Computed values

DFT (r2SCAN) predicts that the InRuSc(10-10) surface in P-62m, #189 (4.4-Å-thick slab) has a density of states within about 0.2 eV of the Fermi level of 0.629 states/eV per atom. hybrid DFT (HSE06) predicts that the CoZr2Si2(010) surface in C2/m, #12 (5.8-Å-thick slab) has a work function of 4.04 eV. DFT (r2SCAN) gives substitutional Ti on the Ta site (TiTa) in Ru5Nb3Ta2 in P2/m, #10 (substituted fraction x = 1/6) a density of states within about 0.4 eV of the Fermi level of 0.581 states/eV per atom. hybrid DFT (HSE06) predicts that substitutional Cr on the Ti site (CrTi) (site 2 of 2) in MoWTi2C3 in P1, #1 (substituted fraction x = 1/8) (remark: doubtful: it includes the strain energy of another functional's geometry) has a substitution energy of 3.63 eV.